Simulation summary

At the r2SCAN+rVV10 level, chalcopyrite MgSb2Sn shows a lattice thermal conductivity in its best direction at 300 K by the Boltzmann equation in r2SCAN of 8.02 W/(m K).